| compound | symmetry | system | theory | average DOS within approximately ±0.2 eV of the Fermi level [states/eV per atom] |
|---|---|---|---|---|
| TiSSe | P3m1 | sheet, 1 layer | vdW-DF | 0.237 |